Si3GeSn2 (space group P3m1)
functional: PBEsol
remark: doubtful: it includes the strain energy of another functional's geometry
formation enthalpy: 0.2 eV/atom

Ni5Te8 (space group P-3m1)
functional: PBEsol
remark: doubtful: it includes the strain energy of another functional's geometry
formation enthalpy: -0.2 eV/atom

SiPb (space group P63/mmc)
functional: SevenNet-l3i5 (machine-learned potential)
formation enthalpy: 0.7 eV/atom

Pb2Si2CGe3 (space group Pm)
functional: SevenNet-0 (machine-learned potential)
formation enthalpy: 0.4 eV/atom